Compound, Space group, Theory, Result
Zr6NiS2, P-62m, r²SCAN, avg. Bader charge (Zr) 0.87 e; avg. Bader charge (Ni) -1.88 e; avg. Bader charge (S) -1.68 e
argyrodite ClLi6O5P, -, r²SCAN, avg. Bader charge (Li) 0.90 e; avg. Bader charge (P) 3.86 e; avg. Bader charge (O) -1.67 e; avg. Bader charge (Cl) -0.91 e
GaPd12Sc3, P4/mmm, r²SCAN, avg. Bader charge (Sc) 1.66 e; avg. Bader charge (Pd) -0.47 e; avg. Bader charge (Ga) 0.67 e
C10H12FNO3, P2_1, r2SCAN+rVV10, avg. Bader charge (C) 0.29 e; avg. Bader charge (H) 0.22 e; avg. Bader charge (O) -1.25 e; avg. Bader charge (N) -1.16 e; avg. Bader charge (F) -0.69 e
AlAmO4Sr, I4mm, r²SCAN, avg. Bader charge (Sr) 1.57 e; avg. Bader charge (Al) 2.59 e; avg. Bader charge (Am) 2.04 e; avg. Bader charge (O) -1.55 e
Sr2CuTeS5, Cmc21, r²SCAN, avg. Bader charge (Sr) 1.55 e; avg. Bader charge (Cu) 0.61 e; avg. Bader charge (Te) 1.23 e; avg. Bader charge (S) -0.99 e
AgIr2O6, P-31m, r²SCAN, avg. Bader charge (Ag) 1.01 e; avg. Bader charge (Ir) 2.07 e; avg. Bader charge (O) -0.86 e
BiNi2Te2, R-3m, r2SCAN+rVV10, avg. Bader charge (Bi) 0.28 e; avg. Bader charge (Ni) -0.08 e; avg. Bader charge (Te) -0.06 e
AlLaPdZn2, Imm2, r²SCAN, avg. Bader charge (La) 1.55 e; avg. Bader charge (Pd) -1.68 e; avg. Bader charge (Zn) -0.45 e; avg. Bader charge (Al) 1.02 e
FeRh2Cu, Fm-3m, r²SCAN, avg. Bader charge (Fe) 0.73 e; avg. Bader charge (Rh) -0.45 e; avg. Bader charge (Cu) 0.16 e
C28H28N4O2S2, P-1, r2SCAN+rVV10, avg. Bader charge (C) 0.18 e; avg. Bader charge (H) 0.09 e; avg. Bader charge (O) -1.16 e; avg. Bader charge (N) -1.33 e; avg. Bader charge (S) -0.03 e
Ba8PdPt3, R-3m, r2SCAN+rVV10, avg. Bader charge (Ba) 0.86 e; avg. Bader charge (Pd) -1.60 e; avg. Bader charge (Pt) -1.77 e
B2PuTc, Pnma, r²SCAN, avg. Bader charge (Pu) 1.28 e; avg. Bader charge (Tc) 0.02 e; avg. Bader charge (B) -0.65 e
FeGaPdTi, F-43m, r²SCAN, avg. Bader charge (Ti) 1.39 e; avg. Bader charge (Fe) -0.30 e; avg. Bader charge (Pd) -1.11 e; avg. Bader charge (Ga) 0.03 e
BaGaAl3, I4mm, r²SCAN, avg. Bader charge (Ba) 1.15 e; avg. Bader charge (Ga) -1.59 e; avg. Bader charge (Al) 0.14 e
GaSe4Th5, I4/m, r2SCAN+rVV10, avg. Bader charge (Ga) -1.94 e; avg. Bader charge (Th) 1.66 e; avg. Bader charge (Se) -1.59 e
Ni2Y2Zn, C2/c, r²SCAN, avg. Bader charge (Y) 1.51 e; avg. Bader charge (Ni) -1.17 e; avg. Bader charge (Zn) -0.68 e
NbTaZn4, F-43m, r²SCAN, avg. Bader charge (Ta) 0.61 e; avg. Bader charge (Nb) 0.70 e; avg. Bader charge (Zn) -0.33 e
CdO6PdRh2, Cmmm, r²SCAN, avg. Bader charge (Cd) 1.33 e; avg. Bader charge (Pd) 1.03 e; avg. Bader charge (Rh) 1.62 e; avg. Bader charge (O) -0.93 e
BaGd2Te4, Pnma, r2SCAN+rVV10, avg. Bader charge (Ba) 1.42 e; avg. Bader charge (Gd) 1.77 e; avg. Bader charge (Te) -1.24 e
MnO6PtSr, P312, r²SCAN, avg. Bader charge (Sr) 1.71 e; avg. Bader charge (Mn) 2.02 e; avg. Bader charge (Pt) 1.94 e; avg. Bader charge (O) -0.95 e
C22H17As, P2_1, r2SCAN+rVV10, avg. Bader charge (C) -0.08 e; avg. Bader charge (H) 0.05 e; avg. Bader charge (As) 0.92 e
DyNiBi, F-43m, r²SCAN, avg. Bader charge (Dy) 1.50 e; avg. Bader charge (Ni) -0.76 e; avg. Bader charge (Bi) -0.74 e
AgF6HfRb, P-31c, r²SCAN, avg. Bader charge (Rb) 0.94 e; avg. Bader charge (Ag) 0.80 e; avg. Bader charge (Hf) 2.90 e; avg. Bader charge (F) -0.77 e
CaMnSnO4, Imma, r2SCAN+U, avg. Bader charge (Ca) 1.58 e; avg. Bader charge (Mn) 1.52 e; avg. Bader charge (Sn) 2.51 e; avg. Bader charge (O) -1.40 e
AcNbO6V, C2, r2SCAN+U, avg. Bader charge (Ac) 2.43 e; avg. Bader charge (Nb) 2.86 e; avg. Bader charge (V) 2.22 e; avg. Bader charge (O) -1.25 e
Cs2F3MnO4S, P2_1/c, r2SCAN+U, avg. Bader charge (Cs) 0.93 e; avg. Bader charge (Mn) 2.01 e; avg. Bader charge (S) 4.06 e; avg. Bader charge (O) -1.42 e; avg. Bader charge (F) -0.75 e
CuIr5S8, F-43m, r²SCAN, avg. Bader charge (Cu) 0.57 e; avg. Bader charge (Ir) 0.56 e; avg. Bader charge (S) -0.42 e
K3Ca2TcO6, C2/m, r²SCAN, avg. Bader charge (K) 0.81 e; avg. Bader charge (Ca) 1.55 e; avg. Bader charge (Tc) 2.27 e; avg. Bader charge (O) -1.30 e
ScZrCu10, Pmmm, r²SCAN, avg. Bader charge (Sc) 1.65 e; avg. Bader charge (Zr) 1.66 e; avg. Bader charge (Cu) -0.33 e
Ca2InMg3Pt2, Cm, r²SCAN, avg. Bader charge (Ca) 1.36 e; avg. Bader charge (Mg) 1.22 e; avg. Bader charge (Pt) -2.93 e; avg. Bader charge (In) -0.51 e
C4H7Cl3O, P2_1/c, r2SCAN+rVV10, avg. Bader charge (C) 0.31 e; avg. Bader charge (H) 0.08 e; avg. Bader charge (O) -1.22 e; avg. Bader charge (Cl) -0.19 e